Calculated properties

Formula  Space group  System  Theory  Remark  Result
AgSbBr4  R-3m  -  PBE+D3(BJ)  -  ΔH<sub>f</sub> -0.46 eV per atom
ordered SnS<sub>1.5</sub>Se<sub>0.5</sub>  P3m1  shear strain of +0.75% between the [11-20] and [1-100] directions  PBE+D3(BJ)  -  mean distance to the closest neighbouring atom 2.607 Å; d<sub>min</sub>(Se–first shell) 2.688 Å; longest Se bond length in the first coordination shell 2.695 Å
TiMoCN  R3m  -  MACE-MPA-0 (machine-learned potential)  -  V/N 9.9 Å3/atom
ordered Cd<sub>0.2</sub>Zn<sub>0.8</sub>S<sub>0.6</sub>Se<sub>0.4</sub>  R3m  -  HSE03  -  calculated band gap E<sub>g</sub> 2.22 eV
AlCu  Pmmn  +1.2% biaxial strain in the (010) plane  EAM (force field)  doubtful: it relaxed to a cell whose proportions differ from the given one's by over 8%  lowest q = 0 optical phonon frequency ν<sub>opt</sub> (minus sign if imaginary) 94.93 cm^-1
ordered Ga<sub>0.5</sub>In<sub>0.5</sub>As<sub>0.5</sub>Sb<sub>0.5</sub>  Pmm2  -  DFT-PBEsol  -  B<sub>0</sub> 53 GPa
ordered Sn<sub>0.5</sub>Ge<sub>0.25</sub>Si<sub>0.25</sub>O<sub>2</sub>  Imm2  -2.4% (001) biaxial strain  SevenNet-l3i5+D3(BJ) (machine-learned potential)  -  V/N 10.2 Å3/atom
Pb3HfTi2O9  P4/mmm  -  DFT-PBEsol  -  ΔH<sub>f</sub> -2.43 eV per atom
Hf<sub>3</sub>Co<sub>3</sub>Ge<sub>2</sub>Si  P-6  -  DFT (LDA)  doubtful  net magnetization 0.00 μB/atom
Ta2O5  Pmm2  -2.4% uniaxial strain along [010]  DFT-PBEsol  -  longest O bond length in the first coordination shell 2.132 Å; mean transverse normal strain 0.523 %
ordered GaSe<sub>0.625</sub>S<sub>0.375</sub>  P3m1  -1% (0001) biaxial strain  PBE+D3(BJ)  -  energy relative to the unstrained structure 1.778 meV atom⁻¹; mean in-plane stress σ<sub>∥</sub> (positive = tensile) -1.238 GPa
Ga<sub>2</sub>Te<sub>2</sub>S  -  two-dimensional crystal, cell parameters taken from In<sub>2</sub>Te<sub>2</sub>S  DFT-r2SCAN  doubtful  average DOS within approximately ±0.2 eV of the Fermi level 0.354 states/eV per atom
ordered MoS<sub>1.75</sub>Se<sub>0.25</sub>  P3m1  under 4 GPa pressure  GFN1-xTB (tight binding)  doubtful: it relaxed to a cell whose proportions differ from the given one's by over 8%  CBM effective mass 0.85 m0
norsethite BaMgC<sub>2</sub>O<sub>6</sub>  R-3c  -  DFT-PBE  -  ΔE relative to R-3m -5.56 meV atom⁻¹
ordered Mg<sub>0.5</sub>Zn<sub>0.5</sub>Se  P3m1  uniaxial [0001] strain of +2.25%  DFT-PBEsol  -  V/N 24.5 Å3/atom
Zr<sub>2</sub>TiNbC<sub>2</sub>Si<sub>2</sub>  Pmm2  -  DFT-r2SCAN  -  average DOS within approximately ±0.2 eV of the Fermi level 0.466 states/eV per atom